Simulation summary

* MnCl2 [P4/nbm]: PBEsol mean atomic volume 20.4 Å³ per atom
* Sc2IrAgAl4 [Amm2], -0.5% isotropic strain within the (010) plane: r2SCAN electronic density of states near the Fermi level (within about 0.2 eV) 0.412 states/eV per atom, elastic strain energy 0.578 meV/atom, half-trace of the in-plane stress tensor (compression negative) -0.950 GPa
* NbRu6Si5 [Cmmm]: HSE06 mean atomic volume 12.9 Å³ per atom
* Sc2Se3 [R-3]: SevenNet-l3i5 (machine-learned potential) (remark: without LO-TO splitting) ω_max(Γ) 296 1/cm